Calculated properties

Calculations on Ti5Ru6As [Immm] with DFT (PBEsol) yield a density of states within about 0.4 eV of the Fermi level of 0.506 states/eV per atom, a shear modulus (Hill average) of 118.7 GPa, a Young's modulus (Hill average) of 305.4 GPa, a Poisson's ratio (Hill average) of 0.287, a longitudinal speed of sound in a polycrystal of 6.595 km/s and a transverse speed of sound in a polycrystal of 3.605 km/s.